Simulation summary

Formula, Space group, Functional, Result
Sr3Gd4O9, No. 146, r2SCAN, ab-plane effective electron mass 0.67 m₀; me* along c 0.63 m₀
Y2O2(SO4), No. 121, r2SCAN, ab-plane effective electron mass 0.82 m₀; me* along c 5.8 m₀
C12H8MnN4S2, No. 15, r2SCAN+rVV10, conduction-band effective mass along a 1.1 m₀
Y2ScN3, No. 71, r2SCAN, me*[010] 0.23 m₀; conduction-band effective mass along a 0.24 m₀; me* along c 0.25 m₀